Compound; Symmetry; System; Functional; Remark; Result
Co2TlSe2; I4/mmm; (101) surface plane, slab thickness = 7.3 Å; LDA; -; magnetic moment 0.00 Bohr magnetons per atom
Na5InS4; P2_1/m; (100) surface plane, slab thickness = 13.4 Å; r2SCAN+D3(BJ); -; electron affinity χ 2.02 eV
KScS2; R-3m; (11-20) surface plane, slab thickness = 7.6 Å; HISS; doubtful: it includes the strain energy of another functional's geometry; surface energy γ 0.61 J m-2
SrCaAg; I4mm; (100) surface plane, slab thickness = 9.5 Å; GGA-PBEsol; -; DOS within ~0.2 eV of EF 0.821 states/eV per atom
hilgardite-1A (Ca2H2B5O10Cl); -; neutral O vacancy defect (Vac_O) (site 5 of 10), relative to the pure elements, supercell of 40 atoms; r²SCAN; -; E_f 6.35 eV
Cs2HgF6; Fm-3m; (110) surface plane, slab thickness = 9.6 Å; mBEEF; -; work function 7.66 eV
HfTa2MoC4; C2/m; (010) surface, 6.3 Å film; r²SCAN; -; work function 3.99 eV
Y2AgGa9; P4/mmm; -; GGA-PBEsol; -; "lattice constant a 4.191 Å; c 12.41 Å"
CsRbCu2F6; I422; -; HSE; -; calculated energy band gap 0.00 eV
GeSi3C3Sn; C2; neutral antisite Si on the Sn sublattice (Si_Sn), relative to the pure elements, supercell of 32 atoms; r²SCAN; -; E_f -1.00 eV
Ag8In; I4/mmm; (100) surface, 13.0 Å film; vdW-DF2; -; work function 4.27 eV
Si5C; P2/m; Sb at the Si position (Sb_Si) (site 3 of 5), substitution level 1/20; vdW-DF2; doubtful: it includes the strain energy of another functional's geometry; substitution energy E_sub 1.53 eV
TaWCo4; P-3m1; (10-10) surface plane, slab thickness = 4.0 Å; GGA-PBEsol; -; "mean distance to the closest neighbouring atom 2.362 Å; film thickness t from the outermost nuclear positions 2.726 Å; separation of the closest pair of atoms 2.276 Å"
ZrNi3Zn2; P-3m1; (10-10) surface plane, slab thickness = 10.8 Å; AM05; -; work function 3.50 eV
Nb4Cr4CN3; Amm2; -; r²SCAN; -; "lattice constant a 3.022 Å; cell length b 6.052 Å; c 14.70 Å"
Co2Ni3Cu; P-3m1; (0001) surface plane, slab thickness = 12.1 Å; r²SCAN; -; "DOS within ~0.2 eV of EF 0.931 states/eV per atom; spin polarization ratio near the Fermi energy -65.31 %; maximum local spin moment 1.986 μ_B"
rhombohedral Ba2BiTaO6; -; W at the Ta position (W_Ta), substitution level 1/4; HSE; doubtful: it includes the strain energy of another functional's geometry; substitution energy E_sub 3.87 eV
Mg2Cd2S2TeSe; P4/mmm; -; r²SCAN; -; volume 22.1 Å^3/atom
ScPb2BiO6; P2_1/c; neutral Pb vacancy defect (Vac_Pb), relative to the pure elements, supercell of 40 atoms; r²SCAN; -; E_f 4.00 eV
CoPt3Se8; R-3m; -; LDA; -; DOS within ~0.4 eV of EF 0.409 states/eV per atom
B1 ZrN; -; Li at the Zr position (Li_Zr), x_Li = 3.7%; r²SCAN; -; "lattice constant a 4.578 Å; average bond length at the dopant site (6 nearest neighbors) 2.313 Å; relative change in volume per atom -0.526 %"
ZrTi2H4; Fd-3m; Sn at the Ti position (Sn_Ti), substitution level 1/16; r²SCAN; -; "average bond length at the dopant site (6 nearest neighbors) 2.885 Å; relative change in volume per atom -0.112 %"
LaNiBN; P4/nmm; (100) surface plane, slab thickness = 3.7 Å; WC; -; work function 2.20 eV
Zr2Ir6B; Fm-3m; (111) surface plane, slab thickness = 18.6 Å; HSE; -; work function 5.29 eV
Cu2ZnO4; R3m; -; HISS; -; DOS within ~0.4 eV of EF 0.297 states/eV per atom
GeAs2; -; sheet; WC; -; VBM depth below vacuum 5.24 eV
CaLaCo4As4; P4/mmm; -; GGA-PBEsol; -; minimum optical phonon frequency ω_min at the Γ point (imaginary modes negative) 72.27 cm^-1
mitrofanovite Pt3Te4; -; (11-20) surface plane, slab thickness = 6.0 Å; MS-B86bl; -; DOS within ~0.2 eV of EF 0.559 states/eV per atom
CdGaSbTe; R3m; -; GGA-PBEsol; -; "elastic constant C44 18.65 GPa; Poisson's ratio νH in the Hill approximation 0.297; aggregate compressional wave velocity VP 3.596 km/s; S-wave velocity of the polycrystalline material 1.932 km/s; Debye temperature ΘD from the average sound velocity 203.9 K"
La2AgZn4Ge3; P-4m2; neutral Zn vacancy defect (Vac_Zn) (site 3 of 3), 30 atoms per supercell; GGA-PBEsol; -; DOS within ~0.4 eV of EF 0.373 states/eV per atom
Ca2AgCu3Sn4; P-4m2; neutral Ca vacancy, 30-atom cell; HISS; -; DOS within ~0.4 eV of EF 0.363 states/eV per atom
Hg5S2Se3; Cm; -; GGA-PBEsol; -; volume 27.6 Å^3/atom